First-principles data

Q: What does PET-MAD-S 1.6 (machine-learned potential) give for a neutral Mg vacancy defect (VMg) in MgHf2C (P63/mmc) (relative to the pure elements, supercell of 32 atoms)?
A: The formation energy is 1.97 eV.

Task: estimate the PET-MAD-S 1.6 (machine-learned potential) result for neutral Al on the Ta site (AlTa) in TaCu2Al (P4mm) (relative to the pure elements, supercell of 32 atoms).
Answer: formation energy -0.07 eV

Task: estimate the HSE06 result for neutral Al on the Rh site (AlRh) in Hf3Rh2PdAl3 (P31m) (relative to the pure elements, supercell of 27 atoms) (remark: doubtful: it includes the strain energy of another functional's geometry).
Answer: formation energy 1.74 eV

Task: estimate the r2SCAN+SOC result for a neutral Ta vacancy defect (VTa) (site 3 of 3) in Ta3Mo (P-1) (32-atom host supercell, Ta-rich regime) (remark: doubtful: it includes the strain energy of another functional's geometry).
Answer: formation energy 3.39 eV

Task: estimate the LDA result for a neutral F interstitial in SnGe2 (Pmm2) (24-atom cell, Sn-rich).
Answer: formation energy -2.37 eV

Task: estimate the PET-OMat-S (machine-learned potential) result for a neutral Zr vacancy defect (VZr) in Zr4MoIr3 (I4/mmm) (relative to the pure elements, supercell of 32 atoms).
Answer: formation energy 3.56 eV

Q: What does AM05 give for a neutral Ta vacancy defect (VTa) (site 3 of 5) in ordered Ta0.875Nb0.125C (P2/m) (relative to the pure elements, supercell of 32 atoms) (remark: doubtful: it includes the strain energy of another functional's geometry)?
A: The formation energy is 4.98 eV.

Q: What does PET-OMat-S (machine-learned potential) give for a neutral Ni vacancy defect (VNi) in MoNiB2 (Pnma) (relative to the pure elements, supercell of 32 atoms)?
A: The formation energy is 1.54 eV.

Task: estimate the r²SCAN result for a neutral Ta vacancy defect (VTa) (site 1 of 2) in NaSr2Ta3O9 (P-3m1) (relative to the pure elements, supercell of 30 atoms).
Answer: formation energy 5.43 eV

Q: What does MS0 give for the neutral Zn self-interstitial (Zn_i) in ordered Mg0.5Zn0.5O (Pmc21) (relative to the pure elements, supercell of 32 atoms) (remark: doubtful: it includes the strain energy of another functional's geometry)?
A: The formation energy is 4.44 eV.

Q: What does HSE06 give for a neutral Br vacancy defect (VBr) in a sheet of YBr3 (32-atom host supercell, Br-rich regime) (remark: doubtful: it includes the strain energy of another functional's geometry)?
A: The formation energy is 4.53 eV.

Task: estimate the r2SCAN+rVV10 result for a neutral Sr vacancy defect (VSr) in SrCaMgPAs (Cmc21) (relative to the pure elements, supercell of 60 atoms).
Answer: formation energy 5.32 eV

Q: What does SevenNet-l3i5 (machine-learned potential) give for a neutral C vacancy defect (VC) in Sc4CN (P2/m) (relative to the pure elements, supercell of 24 atoms)?
A: The formation energy is 1.43 eV.

Task: estimate the LDA result for a neutral Se vacancy defect (VSe) in Ta3WS6Se2 (Imm2) (relative to the pure elements, supercell of 24 atoms) (remark: doubtful: it includes the strain energy of another functional's geometry).
Answer: formation energy 2.31 eV

Q: What does r²SCAN give for the neutral S self-interstitial (S_i) in SrS2 (C2/c) (24-atom host supercell, Sr-rich regime)?
A: The formation energy is 3.62 eV.

Q: What does vdW-DF2 give for neutral Mo on the Nb site (MoNb) in NbW4Mo5 (P4/mmm) (relative to the pure elements, supercell of 40 atoms) (remark: doubtful: it includes the strain energy of another functional's geometry)?
A: The formation energy is 0.11 eV.